First-principles data

Within rev-vdW-DF2//r²SCAN+rVV10, the removal of one surface atom as SiCl4(g) on reconstruction of the clean β-phase Si3N4 (0001) face, with 4.0 N removed per nm² and 3 Cl put in place of each (1.50 nm² surface cell) (remark: not checked against measurements; a rebuilt layer, which a real surface needn't reach; an upper bound) is found to have a minimum removal energy over the sites sampled, any ligands coming from the surface of 2.53 eV.
Within r²SCAN+rVV10, the reaction B2H6 → B2H5* + H* on unpassivated, adsorbate-free p(2x2) Si(100) with asymmetric surface dimers (1.18 nm² supercell) (remark: not checked against measurements; other bonds change too) is found to have an E(adsorbed products) − E(separated reactants) of -1.95 eV.
An O atom (bonded to 1 In, 1 Ga and 2 Zn; 3.02 Å from the defect) at interstitial H (charge -1; as a hydroxyl; nearest metals In at 2.5 Å, In at 2.6 Å, In at 2.8 Å, Zn at 2.8 Å and Ga at 3.0 Å) in amorphous multicomponent oxide with In, Ga and Zn cations in a mole ratio of 1:1:2 was studied in DFT (r2SCAN) (remark: such values missed their lab check; a learned potential made the glass; metals trap two of the electrons, and in HSE06 such forms are almost never as stable as charge +1; includes a lasting rearrangement of the glass), where its C_Q(¹⁷O) equals -1.18 MHz and its asymmetry parameter η of the electric field gradient tensor equals 0.47.
O vacancy in amorphous In–Zn–O with a cation ratio In:Zn of 1:3 (sample #1, 153 atoms) was studied in HISS (remark: a learned potential made the glass; not checked against measurements), where its E_m (long-range, from the deepest site), q = +2 equals 1.17 eV.
Within PBEsol ΔSCF on r²SCAN+rVV10 geometries, an N atom (in C12H31N4W; bonded to H, 2 C and W; donating an H bond to O) of reacted W(NtBu)2(NMe2)2 (turned into C12H31N4W (with H from the slab, on O)) on α-quartz SiO2(0001) with 9.7 geminal silanols per nm² (coverage 0.70 per nm²) (remark: not checked against measurements; other products may be lower) is found to have a core-level N 1s binding-energy shift (relative to N bonded to 2 C and W in gaseous W(NtBu)2(NMe2)2) of 1.74 eV.
a free-standing ZrO2 slab (parent phase: monoclinic P21/c, orientation: (-111), cation layers: 5) (both surfaces substituted, each with 1 × (3 O → 2 N) per 44 Å²) was studied in one-shot HSE06 on r²SCAN+rVV10 orbitals and geometries (remark: not checked against measurements), where its γ_surf (mean of both faces, relative to the crystal and free NH3 and H2O at 0 K) equals 2.83 J m⁻², its energy measured from bulk monoclinic (P21/c) and reservoirs of free NH3 and H2O at 0 K equals 782.9 meV per cation, its oxygen-to-nitrogen exchange reaction energy of the bare film with NH3, evolving H2O, per 3 O replaced by 2 N (negative when favoured) equals 4.939 eV and its ionisation energy change ΔIE from the bare film (bulk band-edge reference, two-face average) equals -0.90 eV.
Al-site Ti (Ti_Al) in aluminium nitride (charge q = 0, spin moment 1 μ_B, n_def = 1×10²⁰ cm⁻³, orientationally averaged) was studied in HSE06 (partly with r²SCAN force constants) + T-matrix and Boltzmann transport (remark: the same calculation in r2SCAN missed its lab check; leaves out scattering by the defect's spin or reorientation), where its relative lowering of the 300 K lattice thermal conductivity equals 47 % and its extra thermal resistivity at room temperature equals 2.6 m K/kW.
Within rev-vdW-DF2, bond scission in CH2NH2* yielding CH2NH* + H* on Si-terminated HfSi(210) (axes chosen so that b < c < a) (remark: this method missed its lab check) is found to have a transition-state energy relative to the adsorbed reactant of 1.04 eV.
Within hybrid DFT (HSE06), Hf-site Co (Co_Hf) in m-hafnium dioxide (charge -2, spin 3/2, about C1 symmetry, nucleus: O with 2 Hf at 1.98 to 2.05 Å and 1 Co at 2.09 Å, 2.09 Å from the atom with the most spin) is found to have a principal component of A(¹⁷O) with the smallest absolute value of -10.7 MHz, a ¹⁷O A-tensor eigenvalue of intermediate magnitude of -10.8 MHz, an oxygen-17 hyperfine interaction tensor eigenvalue farthest from zero of -17.8 MHz and a core contribution to the ¹⁷O Fermi contact term of 1.14 MHz.
Within DFT (r2SCAN), a Zn atom (neighbours O at 1.93, 1.98, 2.07 and 2.14 Å; nearest metal Ga at 3.06 Å; 2.06 Å from the defect) at an O vacancy (charge +2; the missing O was bonded to 1 Ga and 3 Zn; nearest metals Zn at 2.1 Å, Zn at 2.1 Å, Ga at 2.1 Å, Zn at 2.3 Å and Ga at 3.1 Å) in amorphous InGaZnO4 (remark: such values missed their lab check; a learned potential made the glass) is found to have a C_Q (e²qQ/h) of ⁶⁷Zn of -14.6 MHz and an asymmetry parameter η of the electric field gradient tensor of 0.85.
Within rev-vdW-DF2, Mo_6 cluster on monolayer WS2 (most stable configuration found, no reaction with the surface) (remark: the same calculation in r2SCAN+rVV10 missed its lab check; rests on an intact structure that is metastable against reacting with the surface) is found to have a single-atom removal energy, referenced to an isolated adatom on the surface of 4.55 eV.
a regular As-As bond near the interface of Al2O3 on As-terminated GaAs(001) (1.0 Å into the GaAs from interface 1, the upper As-terminated (001) face of GaAs against Al2O3, total charge 0, reaction: As-As + H2O → As-OH + H-As) was studied in hybrid DFT (HSE06) (remark: one path at one site in one model; an end point may not be fully relaxed; not checked against measurements), where its E_IS relative to neutral site + H2O(g) equals -0.24 eV, its energy of the transition state with respect to the neutral site plus free H2O equals 1.67 eV and its FS energy referenced to the separated reactants, neutral site and gas-phase H2O equals 1.09 eV.